{"compound": "wurtzite aluminum nitride", "system": "vacancy–Sc complex (V(Al)–Sc(Al)), charge -1, spin 1, about Cs symmetry, nucleus: Al with 4 N at 1.87 to 1.89 Å, 1.87 Å from the atom with the most spin, mean of 2 alike", "method": "DD-PBE0 on HSE06 geometries", "remark": "the isotropic part lacks core polarization", "a_iso(²⁷Al) [MHz]": -14.5, "²⁷Al dipolar hyperfine coupling b (A∥ = a_iso + 2b) [MHz]": 0.52}
{"compound": "alpha-aluminum oxide", "system": "Ni interstitial (Ni(i)), charge -1, spin 1/2, about C1 symmetry, nucleus: Al with 6 O at 1.91 to 2.01 Å and 1 Ni at 2.22 Å, 2.22 Å from the atom with the most spin", "method": "HSE06", "remark": "this charge is never the stable one; the isotropic part lacks core polarization", "a_iso(²⁷Al) [MHz]": 161, "²⁷Al dipolar hyperfine coupling b (A∥ = a_iso + 2b) [MHz]": 6.87}